r²SCAN+rVV10 gives octafluorocyclobutane adsorbed on bare Pd(111) (molecular adsorbate, areal density 0.95 nm⁻²) a net Bader charge on the adsorbate of -0.08 e and a work function change on adsorption of -0.23 eV. rev-vdW-DF2 gives CH<sub>3</sub>CH<sub>2</sub>I/Rh(111) with 1.9 acac nm⁻² preadsorbed (1.57 nm² cell, acac: acetylacetonate) a net Bader charge on the adsorbate of 0.18 e, a work function change on adsorption of -0.30 eV and a highest harmonic wavenumber of the adsorbate of 3041 cm-1. r²SCAN+rVV10 gives CF2 adsorbed on α-cristobalite SiO2(101) with 4.9 Cl per nm² (coverage 0.61 per nm², intact) (remark: at best metastable, as a reacted form is lower in r2SCAN+rVV10) a net Bader charge on the adsorbate of -0.01 e and a vacuum level shift on adsorption of -0.08 eV. rev-vdW-DF2 gives additional N atom adsorbed on the Si-terminated (10-12) surface of NbSi<sub>2</sub> carrying 2.0 preadsorbed N per nm² (cell cross-section 1.53 nm^2) (remark: the surface itself rearranges; the search may have missed a lower arrangement of the layer) a net Bader charge on the adsorbate of -2.01 e, a work function change on adsorption of 0.04 eV and a highest harmonic wavenumber of the adsorbate of 721 cm-1. rev-vdW-DF2 gives TaI<sub>5</sub> on CH<sub>3</sub>-covered, Al-terminated Al<sub>3</sub>Ta(110) (CH<sub>3</sub> coverage 7.2 nm⁻²) (cell cross-section 1.4 nm^2) (remark: the layer has a lower arrangement that the search missed) a net Bader charge on the adsorbate of -0.05 e, a work function change on adsorption of -0.13 eV and a highest harmonic wavenumber of the adsorbate of 211 cm-1. r²SCAN+rVV10 gives iPrOH adsorbed on hydroxylated bixbyite In2O3(111), with 3.4 bridging OH per nm² (molecular adsorbate, areal density 0.56 nm⁻²) a net Bader charge on the adsorbate of 0.00 e and a vacuum level shift on adsorption of -0.20 eV. rev-vdW-DF2 predicts that Ir(EtCp)(CO)2 adsorbed on Ir(111) precovered with 5.6 CO per nm² (cell cross-section 1.61 nm^2) has a net Bader charge on the adsorbate of 0.10 e, a work function change on adsorption of -0.83 eV and a highest harmonic wavenumber of the adsorbate of 3171 cm-1. r²SCAN+rVV10 predicts that hexafluorobutadiene adsorbed on bare GaAs(110) (molecular adsorbate, areal density 0.74 nm⁻²) has a net Bader charge on the adsorbate of -0.89 e and a vacuum level shift on adsorption of 0.46 eV. rev-vdW-DF2 predicts that HCOO adsorbed on Mo(110) with an I precoverage of 5.3 nm⁻² (cell cross-section 1.12 nm^2) has a net Bader charge on the adsorbate of -0.73 e, a work function change on adsorption of -0.16 eV and a highest harmonic wavenumber of the adsorbate of 2970 cm-1. rev-vdW-DF2 gives atomic H adsorbed on Al/Ir-terminated IrAl(110) precovered with 8.8 CH3 per nm² (1.02 nm² cell) a net Bader charge on the adsorbate of -0.29 e, a work function change on adsorption of -0.07 eV and a highest harmonic wavenumber of the adsorbate of 1925 cm-1. rev-vdW-DF2 predicts that CHNH<sub>2</sub>(ads) on RuAl(110) with Al/Ru termination has a net Bader charge on the adsorbate of -0.61 e, a work function change on adsorption (one adsorbate per 1.01 nm²) of -0.65 eV and a highest harmonic wavenumber of the adsorbate of 3357 cm-1. rev-vdW-DF2 predicts that Co(Me-amd)2 adsorbed on Si-terminated CoSi2(111) precovered with 8.1 H per nm² (1.49 nm² cell, Me-amd: N,N'-dimethylacetamidinate) (remark: it may split as it lands; the layer has a lower arrangement that the search missed) has a net Bader charge on the adsorbate of -1.13 e, a work function change on adsorption of -1.06 eV and a highest harmonic wavenumber of the adsorbate of 3066 cm-1.